Within Boltzmann equation in PET-MAD, on a structure that the potential relaxed and DFT didn't, Mg$_3$O$_4$Zn (Pm$\bar{3}$m) (temperature: 300) is found to have a relative coherence contribution to the lattice thermal conductivity at 300 K (BTE, machine-learned potential) of 3.49 %, a τ$_{4ph}$⁻¹/τ$_{tot}$⁻¹ for heat-carrying phonons at T = 300 K (machine-learned potential, Boltzmann equation) of 7.6 %, a thermal-conductivity-weighted median phonon mean free path at 300 K from the BTE with a machine-learning interatomic potential of 66.0 nm, an a-axis lattice thermal conductivity at 300 K (BTE, machine-learned potential) of 19.13 W m-1 K-1, a lattice contribution to the thermal conductivity along b at 300 K (Boltzmann transport, ML interatomic potential) of 19.13 W m-1 K-1 and a lattice thermal conductivity κ$_L$ in the c direction at 300 K from the phonon BTE with a machine learning interatomic potential of 19.13 W m-1 K-1.
B$_7$FMg$_4$ (P$\bar{3}$m1) was studied in DFT-r2SCAN, where its formation enthalpy equals -0.61 eV atom⁻¹.
Ge$_2$Tc (P6$_2$22) was studied in a learned potential, on a structure that the potential relaxed and DFT didn't, where its V$_{MLIP}$ (MLIP-relaxed geometry, not DFT-relaxed) equals 14.64 Å^3/atom, its MLIP formation energy (MLIP-relaxed structure, no DFT relaxation) equals 0.009 eV atom⁻¹ and its ML-potential decomposition energy (negative if stable, structure relaxed by the potential and not by DFT) equals 274 meV per atom.
Within DFT-r2SCAN, Be$_3$CoS$_4$ (Pmn2$_1$) is found to have a theoretical band gap E$_g$ of 1.89 eV.
AsLaO$_4$ (I4$_1$/amd) (temperature: 300) was studied in DFT-r2SCAN, where its LTC in the direction of easiest heat flow at 300 K from the phonon Boltzmann equation at the r2SCAN level equals 11.74 W m-1 K-1, its lattice contribution to the thermal conductivity at 300 K (directional average, single isotope per element, r2SCAN + BTE) equals 9.19 W m-1 K-1, its 4ph scattering rate Γ$_{4ph}$ normalised by the total rate for heat-carrying modes at 300 K (BTE with r2SCAN force constants) equals 6.0 %, its phonon mean-free-path at a normalised accumulated thermal conductivity of 0.5 at 300 K (Peierls–Boltzmann equation, r²SCAN) equals 31.7 nm, its lattice thermal conductivity κ$_a$ at 300 K from r2SCAN BTE calculations equals 7.90 W m-1 K-1 and its lattice thermal conductivity along the b axis at 300 K (BTE, r2SCAN) equals 7.90 W m-1 K-1.
Within r2SCAN+rVV10, a Mg$_4$O$_3$Sc$_4$(110) slab (F$\bar{4}$3m) is found to have a surface energy σ of 0.69 J/m^2.
Within DFT-r2SCAN, an AsGe$_2$Mg$_4$Ni$_6$O$_{16}$(001) slab (C2/m) is found to have a surface energy σ of 1.55 J/m^2.
Within DFT-r2SCAN, LiMg$_2$PSb (Immm) is found to have a width of the transparency window above the lowest plasmon of 0.00 eV, a hyperbolic bandwidth of 1.63 eV, a C* of 11, a L* of 57, an a* (redness/greenness) of 11 and a b* value of -3.
Co$_4$Sc$_3$Ti (Im$\bar{3}$m) was studied in DFT-r2SCAN, where its cell volume per atom equals 14.9 Å^3/atom.
Within evGW0, HgGa2Se2 (P-6m2) is found to have a theoretical band gap E$_g$ of 2.48 eV.
Bi$_2$FeO$_{12}$Ta$_3$ (Pc) was studied in derived from displacements and Berry phases for the dielectric response (r2SCAN+U), where its average polar-mode frequency ⟨ω⟩ equals 93 cm⁻¹.
CsNaSn2Sb2 (R-3m) was studied in r2SCAN+rVV10, where its cell volume per atom equals 35.8 Å^3/atom.